DFT results

We ran r²SCAN on Sc4CuAgGa6 [Fmm2] (remark: doubtful: the cell and its end members may not have kept one structure) and found that its enthalpy of mixing ΔH_mix from the Pmm2 end members Sc2CuGa3 and Sc2AgGa3 is 4.306 meV/atom.